Simulation summary

Formula & Symmetry & Method & CIELAB lightness L* & a* & b* value & CIELAB chroma \\
\hline
Pt$_3$BaGeP & Cmcm & DFT-r2SCAN & 73 & 4 & -2 & 5 \\
V3Co5 & Cmmm & DFT-r2SCAN & 82 & 1 & -3 & 3 \\
Ti$_6$C$_4$P & Cmcm & DFT-r2SCAN & 74 & 1 & 0.00 & 1 \\
Hf3Zr3CoAs2 & P-62m & DFT-r2SCAN & 77 & 0.00 & 2 & 2 \\
Ti-Ni-Ag compound Ti$_2$Ni$_2$Ag & P4/mbm & DFT-r2SCAN & 78 & 2 & -1 & 2 \\
V-W-Fe compound VWFe$_2$ & P4/mmm & DFT-r2SCAN & 76 & 5 & 1 & 5 \\
Sc-Pd compound Sc$_4$Pd$_3$ & R$\bar{3}$m & DFT-r2SCAN & 75 & 1 & 25 & 25 \\
Li-Mg-Au compound Li$_2$Mg$_6$Au & P$\bar{3}$m1 & DFT-r2SCAN & 90 & 0.00 & 0.00 & 0.00 \\
Ca-Cu-Ga compound Ca$_2$Cu$_5$Ga$_4$ & Fmmm & DFT-r2SCAN & 82 & -2 & 8 & 8 \\
ordered Hf$_{0.75}$Zr$_{0.25}$ & Imm2 & DFT-r2SCAN & 82 & -4 & 2 & 4 \\
RbPb$_2$F$_7$ (rubidium lead fluoride) & Cmmm & DFT-r2SCAN & 29 & 40 & 15 & 43 \\
BaGeSb & P$\bar{6}$m2 & r2SCAN+rVV10 & 69 & 0.00 & -9 & 9 \\
PdSb2 & Pnnm & DFT-r2SCAN & 84 & -3 & 1 & 3 \\
LaCoSi2 & R-3m & DFT-r2SCAN & 72 & -5 & 1 & 6 \\
La-Y-In compound LaYIn & I4mm & DFT-r2SCAN & 79 & 0.00 & 0.00 & 0.00 \\
Ca-Ni-In compound Ca$_3$Ni$_2$In$_3$ & C2/m & DFT-r2SCAN & 79 & 1 & 5 & 5 \\
Pd6B & C2/c & DFT-r2SCAN & 82 & 0.00 & 4 & 4 \\
Hf-Rh-Pd-Al compound Hf$_3$RhPd$_2$Al$_3$ & P$\bar{6}$2m & DFT-r2SCAN & 80 & 1 & 4 & 4 \\
rocksalt yttrium antimonide & Fm$\bar{3}$m & r2SCAN+rVV10 & 69 & 0.00 & 1 & 1 \\
Nb-W-Cr compound NbW$_2$Cr & F$\bar{4}$3m & DFT-r2SCAN & 79 & 0.00 & -3 & 3 \\
MgVRh2 & Fm-3m & DFT-r2SCAN & 79 & 1 & 0.00 & 1 \\
Hf-Ta-W compound HfTaW$_{14}$ & Cmmm & DFT-r2SCAN & 79 & 2 & 3 & 3 \\
Y6Ir5Au & Immm & DFT-r2SCAN & 75 & 9 & 16 & 18 \\
Sc$_6$CuAs$_2$ (scandium copper arsenide) & P$\bar{6}$2m & DFT-r2SCAN & 70 & 3 & 8 & 9 \\
Eu$_4$AsSe$_3$ & I4/mmm & r2SCAN+rVV10 & 54 & 0.00 & -3 & 3 \\
Hf$_6$AlP$_2$ (hafnium aluminum phosphide) & P$\bar{6}$2m & DFT-r2SCAN & 81 & -4 & 12 & 12 \\
BaLaRu$_2$Ge$_2$ (barium lanthanum ruthenium germanide) & P4mm & DFT-r2SCAN & 72 & -1 & 4 & 4 \\
Ca-Pd-Pt compound Ca$_5$Pd$_2$Pt & I4/mcm & DFT-r2SCAN & 78 & 4 & 11 & 12 \\
Sr-Ag-Ga-Al compound Sr$_2$Ag$_6$GaAl & C2/m & DFT-r2SCAN & 86 & -2 & 2 & 2 \\
Ti-Ni-Pd compound TiNiPd$_2$ & P4/mmm & DFT-r2SCAN & 86 & -2 & 1 & 2 \\
CoNi6Al & P4/mmm & DFT-r2SCAN & 85 & -1 & 2 & 2 \\
Ni-Al compound Ni$_5$Al$_3$ & Cmmm & DFT-r2SCAN & 82 & -2 & 13 & 13 \\